Computed values

| compound | case | method | remark | Arrhenius activation energy Ea with the adsorbed state as initial state, T = 250 °C [eV] | log10 of the forward rate constant from the adsorbed state (s⁻¹) at 250 °C | base-10 logarithm of the reverse rate coefficient in s⁻¹ at 250 °C | lg of the reactive collision probability at the surface at 250 °C |
|---|---|---|---|---|---|---|---|
| amorphous SiO₂ with 4.1 OH per 100 Å² of surface | reaction [C2H3O2]* + Hf(NMe2)4 → NMe2* + [C2H3O2]Hf(NMe2)3 (Hf(NMe2)4 = tetrakis(dimethylamido)hafnium) at a full inhibitor layer of acetic acid (bound by AcOH + OH* → C2H3O2* + H2O; 3.4 per nm²), 1.45 nm² slab cell, gas phase at 10 Pa | transition-state theory on optB88-vdW//r²SCAN+rVV10 | not checked against measurements; from a constrained structure, not a true saddle; one patch of a glass that a learned potential made; the slab has a lower form; with estimated vibrations | 0.21 | 11.1 | 3.8 | -0.3 |